Simulation summary

PBEsol ΔSCF on r2SCAN+rVV10 geometries run on α-cristobalite SiO2(101) with 2.4 OSiMe3 and 2.4 OH per nm², C atom (in a molecule with no bond to the surface; bonded to O and 2 C; one of 2 alike) of intact adsorbed 2,2,6,6-tetramethyl-3,5-heptanedione (enol), coverage 0.61 per nm² (remark: its lab check passed, but had no case like this; one of several forms of this termination) finished: C 1s binding energy (referenced to the vacuum level of the adsorbate-free surface, calibrated to one measured line) = 292.14 eV